DFT results

- SrSnHgO2Cl2 (Cm): mBEEF CBM effective mass 0.95 m0
- CdZn$_{5}$S$_{5}$Se (P3m1, #156): r²SCAN-L CBM effective mass 0.18 m0